First-principles data

DD-RSH-CAM run on alpha-aluminum oxide, K_{i} center (remark: a lower state may be missing; the carriers may be the host's own; this method missed its lab check on levels) finished: full width at half maximum of the emission band at 300 K for hole capture at charge 0 = 0.89 eV
HSE06 run on zinc telluride (ZnTe), Co_{Zn} center (remark: this method missed its lab check on levels) finished: full width at half maximum of the emission band at 300 K for hole capture at charge -1 = 0.24 eV